formula & symmetry & functional & result & measured \\
\hline
AuSr2P & R-3m, No. 166 & r2SCAN+rVV10 shifted to the HSE06 gap & static index of refraction (electronic only) 3.06; high-frequency relative permittivity 9.39; optical constant n at 589 nm 3.54; Δn (long-wavelength limit) 0.441; optical anisotropy Δn (589 nm) 0.189; threshold energy for direct absorption of 1 per micrometer 1.05 eV & - \\
C11H14N4O9Zn & P-1 & r2SCAN+rVV10 shifted to the HSE06 gap & static index of refraction (electronic only) 1.69; high-frequency relative permittivity 2.85; optical constant n at 589 nm 1.72; Δn (long-wavelength limit) 0.274; optical anisotropy Δn (589 nm) 0.303; Abbe number Vd 27 & - \\
La2AuAs2O & C2/m & r2SCAN shifted to the HSE06 gap & static index of refraction (electronic only) 3.70; high-frequency relative permittivity 13.7; optical constant n at 589 nm 3.97; Δn (long-wavelength limit) 0.809; optical anisotropy Δn (589 nm) 0.693; threshold energy for direct absorption of 1 per micrometer 0.89 eV & - \\
K2CO3 & P63/mmc, No. 194 & r2SCAN shifted to the HSE06 gap & static index of refraction (electronic only) 1.51; high-frequency relative permittivity 2.29; optical constant n at 589 nm 1.52; Δn (long-wavelength limit) 0.107; optical anisotropy Δn (589 nm) 0.113; Abbe number Vd 66 & K2CO3 (monoclinic, P21/c): refractive index 1.531 (at 589 nm) \\
GdLiS2 & I41/amd, No. 141 & r2SCAN shifted to the HSE06 gap & static index of refraction (electronic only) 2.36; high-frequency relative permittivity 5.58; optical constant n at 589 nm 2.50; Δn (long-wavelength limit) 0.019; optical anisotropy Δn (589 nm) 0.028; Abbe number Vd 13 & - \\
LiAgCl4 & C2/c & r2SCAN+rVV10 shifted to the HSE06 gap & static index of refraction (electronic only) 2.38; high-frequency relative permittivity 5.65; optical constant n at 589 nm 3.38; Δn (long-wavelength limit) 0.421; optical anisotropy Δn (589 nm) 0.886; threshold energy for direct absorption of 1 per micrometer 1.83 eV & - \\
C14H8O4 & P21/c & r2SCAN+rVV10 shifted to the HSE06 gap & static index of refraction (electronic only) 2.01; high-frequency relative permittivity 4.02; optical constant n at 589 nm 2.23; Δn (long-wavelength limit) 0.412; optical anisotropy Δn (589 nm) 0.663; threshold energy for direct absorption of 1 per micrometer 2.50 eV & - \\
SrBi2PtO6 & R3 & r2SCAN shifted to the HSE06 gap & static index of refraction (electronic only) 2.43; high-frequency relative permittivity 5.90; optical constant n at 589 nm 2.58; Δn (long-wavelength limit) 0.044; optical anisotropy Δn (589 nm) 0.055; threshold energy for direct absorption of 1 per micrometer 2.67 eV & - \\
Hf7SrO15 & P1, No. 1 & r2SCAN shifted to the HSE06 gap & static index of refraction (electronic only) 2.04; high-frequency relative permittivity 4.17; optical constant n at 589 nm 2.07; Δn (long-wavelength limit) 0.044; optical anisotropy Δn (589 nm) 0.047; Abbe number Vd 48 & - \\
Ba2PoO5 & C2/c, No. 15 & r2SCAN shifted to the HSE06 gap & static index of refraction (electronic only) 2.05; high-frequency relative permittivity 4.19; optical constant n at 589 nm 2.14; Δn (long-wavelength limit) 0.017; optical anisotropy Δn (589 nm) 0.028; Abbe number Vd 13 & - \\
RbK2BN2 & I4/mmm & r2SCAN shifted to the HSE06 gap & static index of refraction (electronic only) 1.78; high-frequency relative permittivity 3.18; optical constant n at 589 nm 1.83; Δn (long-wavelength limit) 0.145; optical anisotropy Δn (589 nm) 0.163; threshold energy for direct absorption of 1 per micrometer 3.55 eV & - \\
Co2CuCl6 & C2/c, No. 15 & r2SCAN+U+rVV10 shifted to the HSE06 gap & static index of refraction (electronic only) 1.87; high-frequency relative permittivity 3.49; optical constant n at 589 nm 2.00; Δn (long-wavelength limit) 0.135; optical anisotropy Δn (589 nm) 0.268; threshold energy for direct absorption of 1 per micrometer 2.41 eV & - \\
MoCs3S3 & C2/m, No. 12 & r2SCAN+rVV10 shifted to the HSE06 gap & static index of refraction (electronic only) 2.18; high-frequency relative permittivity 4.75; optical constant n at 589 nm 2.03; Δn (long-wavelength limit) 0.168; optical anisotropy Δn (589 nm) 0.337; threshold energy for direct absorption of 1 per micrometer 1.93 eV & - \\
alpha-VAgO3 & - & r2SCAN shifted to the HSE06 gap & static index of refraction (electronic only) 2.21; high-frequency relative permittivity 4.90; optical constant n at 589 nm 2.34; Δn (long-wavelength limit) 0.284; optical anisotropy Δn (589 nm) 0.364; Abbe number Vd 12 & - \\
La4N2TeSe2 & C2/m & r2SCAN+rVV10 shifted to the HSE06 gap & static index of refraction (electronic only) 2.59; high-frequency relative permittivity 6.69; optical constant n at 589 nm 2.87; Δn (long-wavelength limit) 0.058; optical anisotropy Δn (589 nm) 0.118; threshold energy for direct absorption of 1 per micrometer 1.92 eV & - \\
MgK2GeTe4 & I-42m, No. 121 & r2SCAN+rVV10 shifted to the HSE06 gap & static index of refraction (electronic only) 2.55; high-frequency relative permittivity 6.52; optical constant n at 589 nm 2.94; Δn (long-wavelength limit) 0.222; optical anisotropy Δn (589 nm) 0.316; threshold energy for direct absorption of 1 per micrometer 2.18 eV & - \\